First-principles data

hexagonal SiC (carborundum) (space group #186), Si knock-on, 4H, [0.71 0.07 -0.78 1] PKA from one of the symmetry-inequivalent sites, CN = 4 (C), 192-atom box, 0 K, E_PKA = 67.5 eV, 22° off a NN direction, impact parameter b = 0.7 Å for C at 1.8 Å downrange, single run by r2SCAN molecular dynamics => number of C lattice sites left unoccupied 1, number of Si lattice sites left unoccupied 1, total number of atoms left in interstitial, off-lattice or antisite positions 4, number of replacement atoms (excluding antisites) 2, final PKA displacement 4.2 Å